Calculated properties

r²SCAN+rVV10 predicts that a cubic VFeSb(100)/t-ZrO2(001) stack has a work of interfacial separation of 1.26 J m-2, a minimum distance across the interface d_min of 1.84 Å and a dipole-induced potential shift at the interface of -0.596 eV. r²SCAN+rVV10 gives a palmierite-type Sr3V2O8(0001)/trigonal MgCl2(0001) stack a work of interfacial separation of 0.236 J m-2, a minimum distance across the interface d_min of 3.15 Å and a dipole-induced potential shift at the interface of 0.000926 eV. r²SCAN+rVV10 gives a tetragonal FePt(101)/hexagonal Ru(0001) stack a work of interfacial separation of 4.96 J m-2, a minimum distance across the interface d_min of 2.65 Å and a contact potential difference of -0.351 eV. r²SCAN+rVV10 predicts that Fd-3m LuRh2(111) on Fd-3m YRh2(111) has a work of interfacial separation of 4.74 J m-2, a minimum distance across the interface d_min of 2.64 Å and a contact potential difference of 1.58 eV. r²SCAN+rVV10 predicts that Fm-3m Ar(111) on R-3m Bi2Te3(0001) has a work of interfacial separation of 0.108 J m-2, a minimum distance across the interface d_min of 3.98 Å and a dipole-induced potential shift at the interface of -0.0823 eV. r²SCAN+rVV10 predicts that P31c Si3N4(10-10) on P4mm BaTiO3(110) has a work of interfacial separation of 2.90 J m-2, a minimum distance across the interface d_min of 1.66 Å and a dipole-induced potential shift at the interface of 4.70 eV. r²SCAN+rVV10 gives a hexagonal Mg(0001)/cubic RbI(100) stack, lattice match 2 (remark: this method failed a lab check: work of separation) a work of interfacial separation of 0.197 J m-2. r²SCAN+rVV10 predicts that Im-3m Na(110) on Pnma NiGe(001) has a work of interfacial separation of 1.38 J m-2, a minimum distance across the interface d_min of 2.71 Å and a contact potential difference of -1.62 eV. r²SCAN+rVV10 predicts that a cubic LiZn(111)/monoclinic AlGa3N4(010) [wurtzite (11-20)] stack (remark: this method failed a lab check: work of separation) has a work of interfacial separation of 1.56 J m-2. r²SCAN+rVV10 predicts that an orthorhombic SrH2(011)/cubic SrS(100) stack has a work of interfacial separation of 0.617 J m-2, a minimum distance across the interface d_min of 2.46 Å and a dipole-induced potential shift at the interface of 0.110 eV. r²SCAN+rVV10 predicts that a monoclinic Pt3Si(10-1)/tetragonal CuBSe2(101) stack (remark: this method failed a lab check: work of separation) has a work of interfacial separation of 1.68 J m-2. r²SCAN+rVV10 predicts that a body-centered cubic W(110)/orthorhombic MgGeN2(010) stack (remark: this method failed a lab check: work of separation) has a work of interfacial separation of 2.82 J m-2.